At the r2SCAN level, Sc2In3 [P4/m] shows a bulk modulus B0 of 69 GPa. According to r2SCAN, CrNi₂ [#63] has a DOS at EF of 1.16 per eV per atom. At the r2SCAN level, PuSi2 [I41/amd] shows a volume-normalised absorption cross-section of a small spherical particle in water over 400–700 nm of 14 μm²/μm³ and a volume-normalised absorption cross-section of a small spherical particle in water over 700–1350 nm of 3.8 μm²/μm³. At the HSE06 level, FrTl5F6 [C2/m] shows a theoretical smallest direct band-gap energy Eg,dir of 4.21 eV, a theoretical band gap with SOC of 3.84 eV and a theoretical minimum direct band gap with spin-orbit coupling of 4.04 eV. According to r2SCAN, GeSnSrZn₂ [#107] has an imaginary part of the dielectric constant due to interband transitions at 3 eV of 18 and an imaginary part of the dielectric constant due to interband transitions at 5 eV of 5.8. At the HSE06 level, BeBr₄KNa [#11] shows a theoretical bandgap of 5.61 eV. According to r2SCAN, BiO₆SbTe [#163] has an avg. Bader vol. (Bi) of 18.6 Å3, an avg. Bader vol. (Sb) of 9.1 Å3, an avg. Bader vol. (Te) of 14.5 Å3 and an avg. Bader vol. (O) of 14.6 Å3. At the r2SCAN+rVV10 level, Ag₂F₈Ge [#12] shows an energy above the convex hull of 39 meV atom⁻¹, a cohesive energy Ec of 3.50 eV/atom and a D_calc of 5.18 g cm⁻³. According to r2SCAN+U+rVV10, Cl₈CrTl₂U [#2] has a density of states effective mass for electrons of 11 mₑ, a NC (300 K) of 9e+20 per cm³, a ΔE to next CB (same spin) of 0.41 eV, an energy of the opposite-spin conduction band minimum above the CBM of 0.95 eV, a mh* of 22 mₑ and a mh* (DOS) of 10 mₑ. At the r2SCAN+rVV10 level, ScInSnI6 [P312] shows a Sn 5p electron count per atom (filled states) of 1.7, an I 5p electron count per atom (filled states) of 5.3 and a normalized first moment of the occupied I 5p projected density of states about the VBM of -2.35 eV. At the r2SCAN+rVV10 level, AuHgNaSe₂ [#49] shows an average volume per atom of 25.4 Å3/atom. At the r2SCAN level, GaSc₂Sn₃ [#141] shows a bulk modulus B0 of 72 GPa. According to r2SCAN+rVV10, CaCeS₄Tl₂ [#10] has a mean net atomic charge of Tl from Bader analysis of 0.61 e, a mean net atomic charge of Ca from Bader analysis of 1.51 e, a mean net atomic charge of Ce from Bader analysis of 1.94 e and a mean net atomic charge of S from Bader analysis of -1.17 e. At the r2SCAN level, B₄Ru₄Y [#86] shows a B–B nearest-neighbor distance of 1.77 angstrom, a nearest-neighbour Ru–B distance of 2.11 angstrom and a nearest-neighbour Y–B distance of 2.94 angstrom. At the r2SCAN level, Ga₂NiRh₃ [#123] shows a nearest-neighbour Rh–Ga distance of 2.55 angstrom and a nearest-neighbour Ni–Rh distance of 2.57 angstrom. At the r2SCAN level, Ca₂Ge₄PtZn₃ [#115] shows a ΔHf of -0.46 eV/atom.